Relaxed structures from a DFT study of these cases:
- MoO2Cl2 adsorbed on a full inhibitor layer of aniline (bound by aniline → C6H6N* + ½ H2; 2.7 per nm²) on bare W(110)
- the reaction MoO2Cl2 → MoOCl2* + O* at a full inhibitor layer of aniline (bound by aniline → C6H6N* + ½ H2; 2.7 per nm²) on bare W(110)
- the reaction [C6H6N]* + MoO2Cl2 → Cl* + [C6H6N]MoO2Cl* at a full inhibitor layer of aniline (bound by aniline → C6H6N* + ½ H2; 2.7 per nm²) on bare W(110)
- MoO2Cl2 adsorbed on a full inhibitor layer of aniline (bound by aniline → C6H6N* + ½ H2; 2.7 per nm²), less one molecule per cell, on bare W(110)
- the reaction MoO2Cl2 → MoO2Cl* + Cl* at a full inhibitor layer of aniline (bound by aniline → C6H6N* + ½ H2; 2.7 per nm²), less one molecule per cell, on bare W(110)

They can include metastable forms and reference structures, such as a clean host or a free molecule. Learned potentials proposed many of the starting structures, and made any amorphous part.

A slab (C24Cl2H24MoN4O2W84), relaxed in r2SCAN+rVV10 with the first 42 atoms held:
141
Lattice="12.9382 0 0 -5.9863 11.47 0 0 0 27.5" pbc="T T F"
W 3.862 0.273 6
W 11.586 0.819 6
W 6.373 1.365 6
W 1.159 1.912 6
W 8.883 2.458 6
W 3.669 3.004 6
W -1.545 3.55 6
W 6.179 4.096 6
W 0.965 4.643 6
W 8.69 5.189 6
W 3.476 5.735 6
W -1.738 6.281 6
W 5.986 6.827 6
W 0.772 7.374 6
W 8.497 7.92 6
W 3.283 8.466 6
W -1.931 9.012 6
W 5.793 9.558 6
W 0.579 10.104 6
W -4.635 10.651 6
W 3.09 11.197 6
W 0 0 8.235
W 7.724 0.546 8.235
W 2.51 1.092 8.235
W 10.235 1.639 8.235
W 5.021 2.185 8.235
W -0.193 2.731 8.235
W 7.531 3.277 8.235
W 2.317 3.823 8.235
W 10.042 4.37 8.235
W 4.828 4.916 8.235
W -0.386 5.462 8.235
W 7.338 6.008 8.235
W 2.124 6.554 8.235
W -3.09 7.101 8.235
W 4.635 7.647 8.235
W -0.579 8.193 8.235
W 7.145 8.739 8.235
W 1.931 9.285 8.235
W -3.283 9.832 8.235
W 4.441 10.378 8.235
W -0.772 10.924 8.235
W 3.883 0.298 10.447
W 11.607 0.822 10.423
W -1.525 3.54 10.447
W 0.762 7.404 10.424
W 3.273 8.463 10.439
W 0.593 10.121 10.44
W 6.371 1.358 10.478
W 1.16 1.915 10.521
W 8.889 2.464 10.484
W 3.661 3.018 10.513
W 6.179 4.086 10.451
W 0.975 4.643 10.478
W 8.708 5.203 10.489
W 3.468 5.742 10.487
W -1.754 6.262 10.472
W 5.985 6.826 10.477
W 8.475 7.896 10.494
W -1.946 9.006 10.457
W 5.797 9.546 10.498
W -4.628 10.634 10.491
W 3.1 11.185 10.453
W 10.283 1.609 12.586
W 7.528 3.252 12.591
W -0.384 5.503 12.562
W 2.06 6.583 12.62
W -0.616 8.208 12.566
W -3.316 9.792 12.585
W 4.391 10.397 12.589
W 2.584 1.05 12.66
W -0.128 2.748 12.676
W 4.895 4.865 12.703
W 7.296 6.029 12.734
W 4.551 7.679 12.675
W 1.906 9.316 12.678
W -0.765 10.923 12.651
W 7.803 0.573 12.8
W 10.215 4.306 12.785
W -3.007 7.148 12.811
W 7.065 8.689 12.763
W 6.794 11.444 12.756
W 5.078 2.17 12.85
W 2.292 3.932 12.863
O 8.43 4.571 13.856
N 2.492 5.654 14.42
N 1.098 3.146 14.467
C -0.083 9.537 14.55
C -3.88 11.019 14.518
C 3.833 6.136 14.588
C -5.242 10.407 14.603
C 6.032 0.548 14.713
C 1.08 1.752 14.669
C 6.189 5.575 14.745
C 2.285 0.98 14.796
N 5.361 1.781 14.824
Mo 9.073 2.718 14.804
O 10.537 3.819 14.76
C 6.592 6.991 14.817
N -2.961 7.076 14.828
C 1.35 9.371 14.816
C 2.127 10.589 14.795
C -0.745 10.816 14.8
C 7.488 0.456 14.911
C -0.217 1.173 14.853
C 4.822 5.125 14.855
H -0.292 6.537 14.946
C 4.14 7.514 14.888
C 5.494 7.956 14.88
H -0.701 8.676 14.86
H 7.695 9.393 15.014
H -3.119 10.365 14.955
C 6.576 11.242 14.977
H 11.917 1.82 15.182
H 0.608 3.679 15.185
H 6.891 4.904 15.213
H -3.826 7.43 15.222
H 3.123 10.559 15.235
H 1.923 5.658 15.261
H 3.37 8.168 15.261
H 3.127 1.351 15.374
H 5.673 8.909 15.361
H -1.631 10.872 15.416
H 5.82 2.428 15.467
H 4.566 4.296 15.507
H 7.398 7.163 15.528
H 1.628 8.571 15.496
H 5.686 10.859 15.457
H 7.865 1.048 15.749
C -0.882 6.157 15.787
C -2.258 6.431 15.845
Cl 10.098 1.292 16.471
Cl 7.542 3.278 16.652
H 0.806 5.27 16.79
C -0.266 5.445 16.811
C -2.964 5.996 16.977
H 8.905 6.18 17.033
C -0.99 4.976 17.899
C -2.349 5.261 17.974
H -0.501 4.411 18.682
H 9.999 4.893 18.804

A slab (C24Cl2H24MoN4O2W84), relaxed in r2SCAN+rVV10 with the first 42 atoms held:
141
Lattice="12.9382 0 0 -5.9863 11.47 0 0 0 27.5" pbc="T T F"
W 3.862 0.273 6
W 11.586 0.819 6
W 6.373 1.365 6
W 1.159 1.912 6
W 8.883 2.458 6
W 3.669 3.004 6
W -1.545 3.55 6
W 6.179 4.096 6
W 0.965 4.643 6
W 8.69 5.189 6
W 3.476 5.735 6
W -1.738 6.281 6
W 5.986 6.827 6
W 0.772 7.374 6
W 8.497 7.92 6
W 3.283 8.466 6
W -1.931 9.012 6
W 5.793 9.558 6
W 0.579 10.104 6
W -4.635 10.651 6
W 3.09 11.197 6
W 0 0 8.235
W 7.724 0.546 8.235
W 2.51 1.092 8.235
W 10.235 1.639 8.235
W 5.021 2.185 8.235
W -0.193 2.731 8.235
W 7.531 3.277 8.235
W 2.317 3.823 8.235
W 10.042 4.37 8.235
W 4.828 4.916 8.235
W -0.386 5.462 8.235
W 7.338 6.008 8.235
W 2.124 6.554 8.235
W -3.09 7.101 8.235
W 4.635 7.647 8.235
W -0.579 8.193 8.235
W 7.145 8.739 8.235
W 1.931 9.285 8.235
W -3.283 9.832 8.235
W 4.441 10.378 8.235
W -0.772 10.924 8.235
W 3.868 0.271 10.441
W -1.551 3.56 10.447
W 6.203 4.076 10.446
W 0.765 7.391 10.439
W 11.581 0.833 10.472
W 6.362 1.346 10.461
W 1.153 1.913 10.518
W 8.892 2.469 10.485
W 3.643 3.008 10.485
W 0.97 4.637 10.486
W 8.7 5.197 10.475
W 3.468 5.738 10.49
W -1.747 6.285 10.479
W 5.987 6.818 10.458
W 8.481 7.91 10.468
W 3.279 8.455 10.45
W -1.938 9.012 10.455
W 5.794 9.544 10.505
W 0.594 10.095 10.46
W -4.64 10.65 10.481
W 3.105 11.176 10.485
W 10.265 1.749 12.613
W 7.542 3.303 12.575
W 4.884 4.819 12.631
W -0.379 5.489 12.554
W 2.11 6.531 12.635
W -3.32 9.774 12.587
W 7.658 0.551 12.687
W 2.624 1.051 12.705
W 5.051 2.121 12.676
W -0.172 2.75 12.657
W 7.281 6.012 12.674
W -3.064 7.135 12.652
W 4.62 7.66 12.731
W -0.553 8.218 12.706
W 7.066 8.736 12.668
W 1.898 9.224 12.726
W 4.341 10.395 12.666
W -0.785 10.88 12.658
W 12.822 0.005 12.776
W 10.026 4.402 12.772
W 2.264 3.872 12.87
O 9.499 0.383 13.955
N 6.469 1.697 14.313
N 1 3.006 14.442
N 2.637 5.502 14.407
N -2.966 5.91 14.424
C 6.528 0.257 14.586
C 1.015 1.589 14.609
C 4.021 5.869 14.586
C -5.107 10.287 14.563
C -3.752 10.943 14.569
C 0.568 8.876 14.725
C 2.289 0.927 14.82
H -0.602 4.79 14.785
C 4.934 4.768 14.821
C 6.348 5.093 14.808
C 5.826 7.532 14.846
C -0.696 9.611 14.753
C -0.747 11.063 14.785
H 9.064 5.823 14.867
C 6.826 6.451 14.879
C 4.415 7.235 14.888
H 7.865 9.24 14.884
C 1.829 9.674 14.898
C -0.226 0.948 14.967
C 6.671 11.019 15.024
H 6.782 2.246 15.121
Cl 9.967 3.06 15.148
H -3.008 10.381 15.131
H 7.017 4.338 15.215
H 0.557 7.903 15.206
H -1.544 9.093 15.189
H 11.893 1.558 15.325
H 0.665 3.502 15.264
H 2.074 5.571 15.251
H 4.491 0.097 15.379
H 4.582 3.89 15.351
H 3.742 7.878 15.437
H 6.101 8.442 15.365
C -0.803 5.569 15.532
C -2.043 6.202 15.46
H 7.674 6.632 15.536
H 2.545 9.11 15.493
H 5.823 10.516 15.469
C 1.557 11.037 15.513
H 2.949 1.338 15.579
Mo 9.202 0.803 15.917
H -3.365 7.59 16.428
C -2.404 7.085 16.483
H 1.078 10.898 16.498
C 0.036 5.781 16.624
H 0.958 5.218 16.73
O 4.184 11.36 16.924
Cl 7.746 2.104 17.268
C -0.329 6.663 17.634
C -1.552 7.319 17.553
H -1.85 8.009 18.334
H 0.324 6.821 18.483

A slab (C24Cl2H24MoN4O2W84), relaxed in r2SCAN+rVV10 with the first 42 atoms held:
141
Lattice="12.9382 0 0 -5.9863 11.47 0 0 0 27.5" pbc="T T F"
W 3.862 0.273 6
W 11.586 0.819 6
W 6.373 1.365 6
W 1.159 1.912 6
W 8.883 2.458 6
W 3.669 3.004 6
W -1.545 3.55 6
W 6.179 4.096 6
W 0.965 4.643 6
W 8.69 5.189 6
W 3.476 5.735 6
W -1.738 6.281 6
W 5.986 6.827 6
W 0.772 7.374 6
W 8.497 7.92 6
W 3.283 8.466 6
W -1.931 9.012 6
W 5.793 9.558 6
W 0.579 10.104 6
W -4.635 10.651 6
W 3.09 11.197 6
W 0 0 8.235
W 7.724 0.546 8.235
W 2.51 1.092 8.235
W 10.235 1.639 8.235
W 5.021 2.185 8.235
W -0.193 2.731 8.235
W 7.531 3.277 8.235
W 2.317 3.823 8.235
W 10.042 4.37 8.235
W 4.828 4.916 8.235
W -0.386 5.462 8.235
W 7.338 6.008 8.235
W 2.124 6.554 8.235
W -3.09 7.101 8.235
W 4.635 7.647 8.235
W -0.579 8.193 8.235
W 7.145 8.739 8.235
W 1.931 9.285 8.235
W -3.283 9.832 8.235
W 4.441 10.378 8.235
W -0.772 10.924 8.235
W 11.614 0.835 10.443
W 6.175 4.068 10.445
W 0.766 7.402 10.42
W 3.283 8.46 10.436
W 0.592 10.109 10.428
W 3.881 0.298 10.456
W 6.368 1.353 10.483
W 1.159 1.92 10.533
W 8.887 2.467 10.49
W 3.654 3.015 10.515
W -1.544 3.542 10.473
W 0.968 4.635 10.499
W 8.702 5.191 10.48
W 3.465 5.738 10.492
W -1.755 6.28 10.462
W 5.998 6.821 10.472
W 8.487 7.928 10.464
W -1.939 9.02 10.455
W 5.802 9.554 10.503
W -4.629 10.646 10.493
W 3.103 11.189 10.457
W 10.26 1.596 12.61
W 7.535 3.214 12.61
W -0.365 5.561 12.561
W 7.291 6.062 12.609
W 2.079 6.586 12.63
W -0.609 8.231 12.572
W -3.299 9.78 12.593
W 4.412 10.392 12.589
W 2.583 1.049 12.668
W 4.928 4.845 12.7
W -3.024 7.129 12.701
W 4.567 7.668 12.683
W 1.93 9.293 12.664
W -0.748 10.916 12.66
W 7.777 0.521 12.766
W -0.187 2.812 12.76
W 2.277 3.909 12.848
W 10.085 4.478 12.804
W 7.076 8.686 12.772
W 6.828 11.456 12.772
W 5.075 2.157 12.86
O 10.914 2.984 14.049
O 8.615 4.012 14.152
N 2.613 5.598 14.382
N 1.121 3.096 14.495
N -2.847 6.02 14.533
C 3.961 6.08 14.549
C -3.797 10.979 14.523
C -0.091 9.511 14.556
C -5.149 10.345 14.598
C 6.094 0.522 14.687
C 1.14 1.694 14.713
C 6.336 5.533 14.665
C 2.357 0.942 14.811
N 5.432 1.763 14.801
Mo 9.043 2.184 14.763
C 4.965 5.075 14.839
H -0.167 6.628 14.767
C 6.719 6.967 14.751
C 1.341 9.303 14.811
C 2.147 10.495 14.798
C -0.71 10.809 14.807
C 7.553 0.384 14.913
C -0.125 1.076 14.949
H 9.172 5.811 14.91
C 4.247 7.465 14.876
C 5.606 7.912 14.861
H -0.741 8.674 14.869
H -3.028 10.327 14.945
H 7.813 9.322 14.984
C 6.679 11.157 15.028
H 7.051 4.862 15.122
H 2.078 5.492 15.237
H 3.146 10.433 15.226
H 11.996 1.703 15.266
H 0.716 3.636 15.26
H 3.485 8.089 15.318
H 3.205 1.319 15.376
H 7.567 7.157 15.409
H 5.784 8.846 15.378
H -1.572 10.904 15.45
H 5.858 2.392 15.489
H 4.737 4.28 15.542
H 1.619 8.478 15.458
H 5.783 10.753 15.477
C -1.96 5.723 15.587
C -0.597 6.038 15.587
H 7.868 0.921 15.841
Cl 10.147 1.062 16.596
Cl 7.511 3.075 16.715
H 9.407 4.768 16.714
C -2.479 5.034 16.696
C 0.198 5.706 16.686
H 1.225 6.057 16.736
C -1.669 4.661 17.754
C -0.32 5.005 17.766
H -2.103 4.103 18.575
H 0.309 4.755 18.61

A slab (C24Cl2H24MoN4O2W84), relaxed in r2SCAN+rVV10 with the first 42 atoms held:
141
Lattice="12.9382 0 0 -5.9863 11.47 0 0 0 27.5" pbc="T T F"
W 3.862 0.273 6
W 11.586 0.819 6
W 6.373 1.365 6
W 1.159 1.912 6
W 8.883 2.458 6
W 3.669 3.004 6
W -1.545 3.55 6
W 6.179 4.096 6
W 0.965 4.643 6
W 8.69 5.189 6
W 3.476 5.735 6
W -1.738 6.281 6
W 5.986 6.827 6
W 0.772 7.374 6
W 8.497 7.92 6
W 3.283 8.466 6
W -1.931 9.012 6
W 5.793 9.558 6
W 0.579 10.104 6
W -4.635 10.651 6
W 3.09 11.197 6
W 0 0 8.235
W 7.724 0.546 8.235
W 2.51 1.092 8.235
W 10.235 1.639 8.235
W 5.021 2.185 8.235
W -0.193 2.731 8.235
W 7.531 3.277 8.235
W 2.317 3.823 8.235
W 10.042 4.37 8.235
W 4.828 4.916 8.235
W -0.386 5.462 8.235
W 7.338 6.008 8.235
W 2.124 6.554 8.235
W -3.09 7.101 8.235
W 4.635 7.647 8.235
W -0.579 8.193 8.235
W 7.145 8.739 8.235
W 1.931 9.285 8.235
W -3.283 9.832 8.235
W 4.441 10.378 8.235
W -0.772 10.924 8.235
W -1.531 3.554 10.447
W 6.187 4.098 10.438
W -1.749 6.286 10.448
W 0.763 7.391 10.419
W 3.278 8.454 10.438
W 0.584 10.112 10.429
W 3.09 11.177 10.445
W 3.883 0.295 10.457
W 11.6 0.841 10.472
W 6.372 1.358 10.5
W 1.17 1.916 10.526
W 8.909 2.44 10.465
W 3.67 3.011 10.527
W 0.983 4.631 10.489
W 8.709 5.213 10.472
W 3.473 5.733 10.496
W 5.995 6.828 10.485
W 8.473 7.914 10.492
W -1.95 9.012 10.455
W 5.796 9.559 10.506
W -4.636 10.649 10.498
W 10.219 1.626 12.614
W 7.558 3.237 12.573
W -0.395 5.567 12.56
W 2.069 6.561 12.627
W -0.609 8.212 12.554
W 1.925 9.264 12.648
W -3.321 9.802 12.581
W 4.396 10.405 12.584
W 2.602 1.068 12.697
W -0.176 2.811 12.711
W 10.099 4.44 12.658
W 4.924 4.862 12.692
W 7.377 6.024 12.74
W 4.551 7.674 12.674
W -0.763 10.898 12.682
W 12.791 0.007 12.813
W 7.772 0.493 12.758
W 5.108 2.17 12.84
W -3.016 7.156 12.813
W 7.063 8.682 12.789
W 2.272 3.908 12.885
O 11.012 3.043 13.815
O 8.521 4.422 13.961
N 2.534 5.608 14.424
N 1.049 3.1 14.493
C -3.897 10.986 14.522
C 3.869 6.116 14.568
C -0.121 9.427 14.561
C -5.26 10.367 14.618
C 6.068 0.355 14.698
C 1.029 1.703 14.707
C 6.252 5.647 14.67
C 2.267 0.953 14.813
N 5.685 1.734 14.837
C 4.899 5.138 14.831
N -2.994 6.99 14.824
C 6.608 7.091 14.768
H -0.738 8.557 14.847
C 1.325 9.226 14.786
C 2.155 10.413 14.78
C -0.785 10.699 14.845
C 7.506 0.249 14.934
Mo 7.805 2.439 14.903
H -0.34 6.381 14.9
C 4.135 7.499 14.882
C 5.466 7.996 14.874
C -0.231 1.1 15.002
H 7.701 9.335 14.983
H -3.141 10.329 14.96
C 6.575 11.182 15.075
H 0.571 3.633 15.218
H 6.97 5.021 15.174
H 9.088 7.331 15.246
H 3.154 10.348 15.212
H 11.873 1.734 15.275
H 1.971 5.639 15.269
H 3.343 8.123 15.26
H 1.589 8.396 15.434
H 5.614 8.945 15.367
H 3.006 1.286 15.536
H 7.381 7.27 15.518
H -1.652 10.76 15.488
H 5.672 10.774 15.507
H 4.709 4.353 15.555
H 5.181 1.962 15.692
C -0.944 5.942 15.705
C -2.315 6.239 15.784
H 7.818 0.759 15.901
Cl 9.782 2.103 16.235
H 0.746 5.054 16.706
C -0.328 5.215 16.723
C 9.907 5.752 16.889
H 8.837 5.928 16.944
Cl 6.915 3.43 16.954
C -1.054 4.727 17.801
C -2.418 4.992 17.868
H -0.564 4.153 18.577
H 9.923 4.592 18.677

A slab (C24Cl2H24MoN4O2W84), relaxed in r2SCAN+rVV10 with the first 42 atoms held:
141
Lattice="12.9382 0 0 -5.9863 11.47 0 0 0 27.5" pbc="T T F"
W 3.862 0.273 6
W 11.586 0.819 6
W 6.373 1.365 6
W 1.159 1.912 6
W 8.883 2.458 6
W 3.669 3.004 6
W -1.545 3.55 6
W 6.179 4.096 6
W 0.965 4.643 6
W 8.69 5.189 6
W 3.476 5.735 6
W -1.738 6.281 6
W 5.986 6.827 6
W 0.772 7.374 6
W 8.497 7.92 6
W 3.283 8.466 6
W -1.931 9.012 6
W 5.793 9.558 6
W 0.579 10.104 6
W -4.635 10.651 6
W 3.09 11.197 6
W 0 0 8.235
W 7.724 0.546 8.235
W 2.51 1.092 8.235
W 10.235 1.639 8.235
W 5.021 2.185 8.235
W -0.193 2.731 8.235
W 7.531 3.277 8.235
W 2.317 3.823 8.235
W 10.042 4.37 8.235
W 4.828 4.916 8.235
W -0.386 5.462 8.235
W 7.338 6.008 8.235
W 2.124 6.554 8.235
W -3.09 7.101 8.235
W 4.635 7.647 8.235
W -0.579 8.193 8.235
W 7.145 8.739 8.235
W 1.931 9.285 8.235
W -3.283 9.832 8.235
W 4.441 10.378 8.235
W -0.772 10.924 8.235
W 6.181 4.093 10.431
W 0.766 7.4 10.411
W 3.283 8.458 10.434
W 0.588 10.112 10.429
W 3.095 11.179 10.446
W 3.881 0.294 10.463
W 11.602 0.847 10.475
W 6.369 1.351 10.493
W 1.167 1.915 10.53
W 8.915 2.449 10.475
W 3.665 3.008 10.524
W -1.541 3.553 10.459
W 0.979 4.632 10.488
W 8.704 5.203 10.48
W 3.471 5.734 10.492
W -1.759 6.281 10.461
W 5.998 6.826 10.485
W 8.481 7.926 10.483
W -1.944 9.023 10.455
W 5.801 9.561 10.511
W -4.637 10.653 10.502
W -0.359 5.576 12.532
W 10.231 1.64 12.625
W 7.53 3.226 12.554
W 2.08 6.57 12.62
W -0.606 8.225 12.567
W 1.926 9.263 12.642
W -3.307 9.792 12.603
W 4.403 10.409 12.585
W 2.6 1.064 12.697
W -0.193 2.823 12.723
W 4.917 4.853 12.695
W 7.329 6.044 12.696
W -3.015 7.162 12.703
W 4.55 7.677 12.677
W -0.761 10.895 12.685
W 12.792 0.009 12.817
W 7.78 0.491 12.754
W 5.106 2.165 12.838
W 10.066 4.474 12.785
W 7.074 8.676 12.793
W 2.275 3.905 12.874
O 11.02 3.026 13.864
O 8.454 4.253 14.027
N 2.551 5.602 14.399
N 1.054 3.113 14.499
N -2.797 6.003 14.514
C -3.887 10.995 14.531
C 3.888 6.11 14.551
C -0.126 9.413 14.565
C -5.247 10.37 14.616
C 6.067 0.336 14.702
C 1.034 1.714 14.718
C 6.261 5.631 14.665
H -0.087 6.459 14.735
C 2.272 0.964 14.814
N 5.687 1.715 14.841
C 4.909 5.129 14.833
C 6.641 7.068 14.764
H -0.753 8.547 14.849
C 1.317 9.204 14.788
C 2.15 10.387 14.781
C 7.505 0.223 14.936
Mo 7.791 2.403 14.904
H 9.212 5.803 14.873
C 4.163 7.494 14.879
C 5.503 7.978 14.878
C -0.786 10.686 14.851
C -0.221 1.102 15.013
H 7.723 9.339 14.984
H -3.135 10.345 14.984
C 6.587 11.183 15.077
H 0.611 3.661 15.237
H 6.969 4.994 15.164
H 3.149 10.32 15.213
H 11.88 1.731 15.287
H 2.003 5.546 15.25
H 3.382 8.117 15.282
H 1.587 8.367 15.425
H 5.654 8.923 15.378
H 3.013 1.3 15.533
H 7.461 7.247 15.461
H -1.653 10.748 15.495
H 5.686 10.772 15.511
H 4.716 4.352 15.565
C -1.959 5.832 15.634
C -0.579 6.049 15.63
H 5.173 1.941 15.691
H 7.827 0.727 15.903
Cl 9.772 2.046 16.257
H 9.322 5.156 16.834
C -2.554 5.381 16.823
C 0.166 5.861 16.796
H 1.223 6.109 16.817
Cl 6.935 3.422 16.958
C -1.804 5.17 17.965
C -0.435 5.42 17.967
H -2.296 4.803 18.858
H 0.153 5.284 18.865

A slab (C24Cl2H24MoN4O2W84, net moment 1.1 μB), relaxed in r2SCAN+rVV10 with the first 42 atoms held:
141
Lattice="12.9382 0 0 -5.9863 11.47 0 0 0 27.5" pbc="T T F"
W 3.862 0.273 6
W 11.586 0.819 6
W 6.373 1.365 6
W 1.159 1.912 6
W 8.883 2.458 6
W 3.669 3.004 6
W -1.545 3.55 6
W 6.179 4.096 6
W 0.965 4.643 6
W 8.69 5.189 6
W 3.476 5.735 6
W -1.738 6.281 6
W 5.986 6.827 6
W 0.772 7.374 6
W 8.497 7.92 6
W 3.283 8.466 6
W -1.931 9.012 6
W 5.793 9.558 6
W 0.579 10.104 6
W -4.635 10.651 6
W 3.09 11.197 6
W 0 0 8.235
W 7.724 0.546 8.235
W 2.51 1.092 8.235
W 10.235 1.639 8.235
W 5.021 2.185 8.235
W -0.193 2.731 8.235
W 7.531 3.277 8.235
W 2.317 3.823 8.235
W 10.042 4.37 8.235
W 4.828 4.916 8.235
W -0.386 5.462 8.235
W 7.338 6.008 8.235
W 2.124 6.554 8.235
W -3.09 7.101 8.235
W 4.635 7.647 8.235
W -0.579 8.193 8.235
W 7.145 8.739 8.235
W 1.931 9.285 8.235
W -3.283 9.832 8.235
W 4.441 10.378 8.235
W -0.772 10.924 8.235
W -1.529 3.558 10.445
W 6.188 4.097 10.44
W -1.749 6.288 10.449
W 0.764 7.393 10.42
W 3.277 8.457 10.439
W 0.586 10.114 10.43
W 3.089 11.179 10.444
W 3.883 0.296 10.455
W 11.597 0.842 10.474
W 6.371 1.356 10.495
W 1.17 1.917 10.525
W 8.908 2.442 10.467
W 3.67 3.012 10.527
W 0.983 4.634 10.489
W 8.709 5.213 10.472
W 3.473 5.734 10.494
W 5.994 6.828 10.486
W 8.471 7.914 10.495
W -1.951 9.012 10.456
W 5.796 9.558 10.507
W -4.637 10.65 10.497
W 10.234 1.625 12.607
W 7.555 3.224 12.57
W -0.397 5.571 12.563
W 2.066 6.564 12.626
W -0.613 8.219 12.557
W -3.321 9.803 12.581
W 4.396 10.409 12.583
W 2.601 1.066 12.694
W -0.171 2.815 12.709
W 10.096 4.44 12.657
W 4.921 4.86 12.696
W 7.373 6.015 12.746
W 4.549 7.674 12.676
W 1.919 9.273 12.656
W -0.767 10.904 12.675
W 12.794 0.006 12.816
W 7.777 0.501 12.752
W 5.103 2.176 12.834
W -3.017 7.156 12.813
W 7.062 8.678 12.791
W 2.27 3.913 12.885
O 11.01 3.042 13.808
O 8.504 4.428 13.95
N 2.531 5.614 14.424
N 1.049 3.1 14.493
C -3.898 10.986 14.521
C 3.867 6.119 14.569
C -0.116 9.454 14.558
C -5.26 10.366 14.619
C 6.05 0.394 14.681
C 1.029 1.703 14.706
C 6.248 5.644 14.681
C 2.267 0.953 14.811
N 5.649 1.767 14.846
C 4.893 5.139 14.836
N -2.997 6.991 14.824
C 6.608 7.087 14.774
C 1.33 9.262 14.791
C 2.149 10.461 14.757
C -0.788 10.726 14.835
C 7.49 0.297 14.933
H -0.343 6.381 14.891
C 4.135 7.502 14.883
C 5.468 7.995 14.874
H -0.73 8.584 14.852
C -0.231 1.1 15.002
Mo 7.765 2.47 14.977
H 7.703 9.335 14.986
H -3.14 10.329 14.957
C 6.576 11.182 15.077
H 0.571 3.633 15.218
H 6.962 5.022 15.196
H 9.084 7.33 15.246
H 3.147 10.406 15.192
H 11.873 1.734 15.273
H 1.967 5.647 15.268
H 3.344 8.129 15.259
H 5.617 8.944 15.367
H 3.005 1.287 15.535
H 7.379 7.266 15.526
H 1.597 8.46 15.473
H -1.654 10.782 15.48
H 5.673 10.774 15.509
H 4.698 4.354 15.557
H 5.112 1.964 15.688
C -0.945 5.944 15.7
C -2.315 6.244 15.783
H 7.773 0.767 15.932
Cl 9.772 2.095 16.231
H 0.747 5.054 16.697
C -0.326 5.219 16.718
C 9.911 5.762 16.894
Cl 6.901 3.451 17.036
H 8.842 5.942 16.954
C -1.047 4.739 17.802
C -2.41 5.008 17.874
H -0.555 4.167 18.578
H 9.934 4.612 18.688

A slab (C24Cl2H24MoN4O2W84), relaxed in r2SCAN+rVV10 with the first 42 atoms held:
141
Lattice="12.9382 0 0 -5.9863 11.47 0 0 0 27.5" pbc="T T F"
W 3.862 0.273 6
W 11.586 0.819 6
W 6.373 1.365 6
W 1.159 1.912 6
W 8.883 2.458 6
W 3.669 3.004 6
W -1.545 3.55 6
W 6.179 4.096 6
W 0.965 4.643 6
W 8.69 5.189 6
W 3.476 5.735 6
W -1.738 6.281 6
W 5.986 6.827 6
W 0.772 7.374 6
W 8.497 7.92 6
W 3.283 8.466 6
W -1.931 9.012 6
W 5.793 9.558 6
W 0.579 10.104 6
W -4.635 10.651 6
W 3.09 11.197 6
W 0 0 8.235
W 7.724 0.546 8.235
W 2.51 1.092 8.235
W 10.235 1.639 8.235
W 5.021 2.185 8.235
W -0.193 2.731 8.235
W 7.531 3.277 8.235
W 2.317 3.823 8.235
W 10.042 4.37 8.235
W 4.828 4.916 8.235
W -0.386 5.462 8.235
W 7.338 6.008 8.235
W 2.124 6.554 8.235
W -3.09 7.101 8.235
W 4.635 7.647 8.235
W -0.579 8.193 8.235
W 7.145 8.739 8.235
W 1.931 9.285 8.235
W -3.283 9.832 8.235
W 4.441 10.378 8.235
W -0.772 10.924 8.235
W 3.867 0.256 10.435
W 6.209 4.097 10.426
W 0.767 7.401 10.44
W 11.588 0.831 10.454
W 6.374 1.346 10.462
W 1.15 1.908 10.531
W 8.892 2.467 10.479
W 3.661 2.997 10.491
W -1.555 3.546 10.468
W 0.972 4.637 10.488
W 8.708 5.201 10.475
W 3.468 5.743 10.486
W -1.746 6.281 10.478
W 5.989 6.826 10.457
W 8.484 7.917 10.471
W 3.274 8.456 10.453
W -1.937 9.015 10.462
W 5.792 9.559 10.513
W 0.58 10.109 10.463
W -4.632 10.652 10.491
W 3.09 11.187 10.481
W 7.499 3.294 12.549
W 10.219 1.653 12.61
W 4.989 2.174 12.57
W 4.886 4.841 12.638
W -0.374 5.492 12.552
W 2.118 6.533 12.63
W -3.307 9.791 12.612
W 4.426 10.408 12.608
W 7.725 0.564 12.724
W 2.608 1.04 12.714
W -0.15 2.75 12.669
W 7.306 6.023 12.676
W -3.056 7.127 12.669
W 4.645 7.626 12.741
W -0.587 8.225 12.664
W 7.094 8.744 12.675
W 1.944 9.237 12.72
W -0.765 10.946 12.681
W 12.808 0.014 12.828
W 10.047 4.407 12.779
W 2.281 3.884 12.884
N 2.66 5.555 14.42
N -2.956 5.896 14.437
N 1.029 3.042 14.459
C 4.058 5.897 14.583
C -5.06 10.323 14.614
C -3.705 10.988 14.598
C 1.048 1.634 14.659
C 0.428 8.695 14.748
C 6.858 0.031 14.808
C 2.326 0.976 14.833
H 6.418 2.001 14.783
Cl 9.997 2.88 14.81
H -0.656 4.697 14.834
C 4.939 4.762 14.81
C 6.368 5.033 14.762
C 5.942 7.484 14.805
C -0.702 9.6 14.765
C 2.005 10.591 14.83
H 9.071 5.804 14.871
C 6.898 6.368 14.87
C 4.514 7.252 14.885
C 1.767 9.189 14.928
H 7.92 9.279 14.935
C -0.491 11.023 14.895
C -0.186 0.988 15.013
N 7.185 1.374 15.081
H 7.01 4.243 15.15
H 0.262 7.685 15.106
C 6.72 11.057 15.08
H -1.621 9.196 15.164
H -2.951 10.456 15.175
H 2.952 10.972 15.194
H 0.684 3.555 15.265
H 2.109 5.603 15.274
H 6.254 8.386 15.321
H 11.916 1.584 15.352
H 4.562 3.912 15.369
H 4.806 0.129 15.5
C -2.038 6.164 15.484
H 3.928 7.899 15.521
H 2.462 8.574 15.471
H 5.869 10.551 15.518
H 3.015 1.391 15.562
C -0.829 5.479 15.581
H 7.72 6.509 15.569
H -3.311 7.621 16.417
C -2.368 7.085 16.484
C 0.023 5.692 16.662
H 0.929 5.104 16.778
Mo 7.91 1.689 16.939
O 7.854 3.373 17.171
Cl 9.957 0.689 17.362
C -1.505 7.317 17.546
C -0.305 6.619 17.645
O 6.783 0.899 17.926
H -1.77 8.045 18.304
H 0.356 6.783 18.485
